First-principles data

- Al6 Cu1 Ni2 Pt3 (P2/m), Au-for-Ni substitution (AuNi), 1/4 substitution: r²SCAN (remark: doubtful: it includes the strain energy of another functional's geometry) substitutional energy 0.86 eV
- Al8 Pd1 Ti2 (P4/mmm), Mg-for-Ti substitution (MgTi), 1/8 substitution: PBEsol (remark: doubtful) substitutional energy 1.52 eV